DFT results

r²SCAN+U run on Ca3Cr2Si4O14 (C2/c) finished: hole mass (along c) = 2.1 m_e, hole mass (along b) = 43 m_e